Si(111), with one H on each top Si atom, surface Si atom (bonded to 3 Si, and to F of the adsorbate; level with the adsorbate-free surface's top heavy atom; one of 2 alike) beside reacted ClF3 (split into ClF (with no bond to the surface) and 2 × F (on Si)), coverage 0.87 per nm² by r²SCAN on r²SCAN+rVV10 geometries (remark: other products may be lower) -> initial-state Bader charge of Si (no core hole) 0.75 e, Bader charge of Si with the core hole (hole charge included) -0.33 e
adsorbate-free (111) surface of CoSi2 with Si/Co/Si as its top three atomic layers, surface Si atom (bonded to 4 Co and 2 Si, and to Hf of the adsorbate; 1.5 Å below the adsorbate-free surface's top heavy atom) beside reacted HfCl4 (split into Cl3Hf (on Co and Si) and Cl (on Co and Si)), 0.91 nm⁻² coverage by r²SCAN on r²SCAN+rVV10 geometries (remark: other products may be lower) -> initial-state Bader charge of Si (no core hole) 0.60 e, Bader charge of Si with the core hole (hole charge included) -0.46 e
(101) surface of α-cristobalite SiO2 with a single-silanol density of 4.9 nm⁻², Si atom (in Cl4HOSi2; bonded to 3 Cl and Si) of the adsorbed product of the step O-Si(SiCl3)Cl2* + H2O → O-Si(SiCl3)Cl(OH)* + HCl (earlier: Si2Cl6 binds at O-H and loses Cl as HCl; SiCl3 = trichlorosilyl), 0.61 nm⁻² coverage by r²SCAN on r²SCAN+rVV10 geometries (remark: the product may have lower forms) -> initial-state Bader charge of Si (no core hole) 2.01 e, Bader charge of Si with the core hole (hole charge included) 1.35 e, increase in the adsorbate's Bader electron population with the core hole (an overestimate of the charge transfer) 0.08
Si0.5Ge0.5(100)-(2×1):H with one H per dimer atom, Si atom (in C3H9Si; bonded to 3 C, and to Si of the surface) of the adsorbed product of the step Si-H* + SiMe3(NMe2) → Si-SiMe3* + HNMe2, 0.82 nm⁻² coverage by r²SCAN on r²SCAN+rVV10 geometries (remark: one random arrangement of the alloy; the product may have lower forms) -> initial-state Bader charge of Si (no core hole) 2.38 e, Bader charge of Si with the core hole (hole charge included) 1.00 e, increase in the adsorbate's Bader electron population with the core hole (an overestimate of the charge transfer) 1.04
bare β-Si3N4(0001), surface Si atom (bonded to 3 N, and to Br of the adsorbate; 0.2 Å below the adsorbate-free surface's top heavy atom) beside reacted HBr (split into Br (on Si) and H (on N)), coverage 0.67 per nm² by r²SCAN on r²SCAN+rVV10 geometries (remark: the surface is metastable, as it has a lower form; other products may be lower) -> initial-state Bader charge of Si (no core hole) 2.98 e, Bader charge of Si with the core hole (hole charge included) 2.60 e
4H-SiC, C–H complex (C_Si–H_i), 4H polytype, charge +1, on the Si site with 4 C at 1.88 to 1.89 Å, atom: Si with 4 C at 1.87 to 1.98 Å, 3.1 Å from the defect by r2SCAN -> ground-state partial charge on silicon from Bader analysis 2.70 e, change in Si Bader charge relative to the perfect crystal -0.04 e
clean NiSi(010) surface (indexed in Pnma with b as the shortest axis), surface Si atom (bonded to 4 Ni and Si, and to Si of the adsorbate; 0.1 Å above the adsorbate-free surface's top heavy atom) beside reacted SiCl4 (split into Cl3Si (on Ni and Si) and Cl (on Si)), 0.89 nm⁻² coverage by r²SCAN on r²SCAN+rVV10 geometries (remark: the thin slab distorts; the surface is metastable, as it has a lower form; other products may be lower) -> initial-state Bader charge of Si (no core hole) 0.51 e, Bader charge of Si with the core hole (hole charge included) -0.72 e
RuAl in Pm-3m, Si on Ru's site at the antiphase boundary on (112), with a shift of 1/2[11-1], after sliding sideways from the ideal structure by r2SCAN -> net atomic charge of Si from Bader analysis, site nearest the fault plane -0.22 e, distance between silicon and its closest atom, for Si on the site nearest the fault plane 2.424 angstrom, Bader charge on Si in the bulk-like region far from the fault -0.92 e, distance between Si and its closest neighboring atom, far from the fault 2.688 angstrom, relaxation volume at a bulk-like site far from the fault plane 1.0 Å3
hydroxylated (-111) face of monoclinic-phase ZrO2 bearing 4.5 bridging OH groups per square nanometer, Si atom (bonded to 2 N and 2 C) of intact adsorbed SiMe2(NMe2)2, 0.75 nm⁻² coverage by r²SCAN on r²SCAN+rVV10 geometries (remark: a bond of the surface opens) -> initial-state Bader charge of Si (no core hole) 2.90 e, Bader charge of Si with the core hole (hole charge included) 2.28 e, increase in the adsorbate's Bader electron population with the core hole (an overestimate of the charge transfer) 0.14
TiC in Fm-3m, Si interstitial defect by r2SCAN -> Si Bader charge 2.58 e, atomic magnetic moment of silicon 0.0 μ_B, V_rel 17.8 Å3, nearest Si–C separation 1.83 angstrom, nearest Si–Ti separation 2.25 angstrom